VCu2LiS3Se (Cm, monoclinic)
functional: r2SCAN+SOC
remark: doubtful
harmonic mean of the directional hole effective masses: 0.814 m_0

Tl3VSe3S (R3m)
functional: r2SCAN+SOC
remark: doubtful
harmonic mean of the directional hole effective masses: 0.826 m_0

Al4GaNPAs3 (Cm)
functional: HSE
harmonic mean of the directional hole effective masses: 0.424 m_0
formation energy referenced to the Cm phases of Ga5NPAs3 and Al5NPAs3: 22.05 meV/atom

ordered In0.2Ga0.8As0.4P0.6 (R3m, rhombohedral)
functional: r²SCAN
harmonic mean of the directional hole effective masses: 0.191 m_0

In2AuAgTe4 (Fmm2, orthorhombic)
functional: r²SCAN
harmonic mean of the directional hole effective masses: 0.579 m_0
ω_max(Γ) of the simulation cell: 197.0 cm⁻¹
formation energy referenced to the I-42m phases of AuInTe2 and AgInTe2: -4.831 meV/atom

ordered Rb0.75Na0.25I2 (Cm, monoclinic)
functional: GGA-PBEsol
remark: doubtful
harmonic mean of the directional hole effective masses: 0.329 m_0

CaNaAsO4 (I-4, tetragonal)
functional: GGA-PBEsol
remark: doubtful: two programs disagree under PBEsol
harmonic mean of the directional hole effective masses: 6.639 m_0

Bi3SbO2S4 (Cm, monoclinic)
functional: GGA-PBEsol
harmonic mean of the directional hole effective masses: 0.518 m_0
G_VRH: 23.61 GPa
E_Hill: 61.14 GPa
Poisson's ratio (Voigt–Reuss–Hill average): 0.295
longitudinal sound velocity vl (polycrystalline): 3.418 km s⁻¹